Computed values

- Si(111), with one F on each top Si atom, etch step (*Si)3SiF + CF3(g) → (*Si)2SiF(CF3) + *Si• (CF3• breaking the Si-Si back bond), 1.15 nm² cell: r2SCAN+rVV10 zero-point correction to the activation barrier from the adsorbed state -0.01 eV, zero-point correction to the apparent activation barrier, measured from the separated reactants 0.01 eV, zero-point vibrational energy correction to the adsorption energy before reaction 0.02 eV
- Si₀.₅Ge₀.₅(100)(2×1) with one F per dimer atom, etch step (*Ge)2(*SiF)GeF → the surface without it + GeF2(g) (GeF2 leaving, with its neighbour's F), in-plane supercell area: 1.22 nm2: r2SCAN+rVV10 (remark: one random arrangement of the alloy) zero-point energy correction to the barrier height -0.08 eV
- unmodified (1̄11) face of monoclinic-phase ZrO₂, ligand transfer O* + Hacnac → O-H* + acnac* (acnac = 4-iminopent-2-en-2-olate), which hands acnac to a top Zr atom (originally bonded to 6 O), in-plane supercell area: 1.33 nm2: r2SCAN+rVV10 zero-point correction to the activation barrier from the adsorbed state -0.13 eV, zero-point correction to the apparent activation barrier, measured from the separated reactants -0.10 eV, zero-point vibrational energy correction to the adsorption energy before reaction 0.03 eV, ΔZPE of reaction (separated reactants → product) 0.01 eV
- a-SiO₂, 1.4 free OH per square nanometre, ligand transfer O* + NbCl5 → O-NbCl4* + Cl*, which hands Cl to a top Si atom (originally bonded to 4 O), in-plane supercell area: 1.45 nm2: r2SCAN+rVV10 (remark: one patch of a glass that a learned potential made; the site is in a strained three-membered ring; the surface is metastable, as it has a lower form) zero-point correction to the activation barrier from the adsorbed state -0.02 eV, zero-point correction to the apparent activation barrier, measured from the separated reactants -0.01 eV, zero-point vibrational energy correction to the adsorption energy before reaction 0.02 eV, ΔZPE of reaction (separated reactants → product) 0.03 eV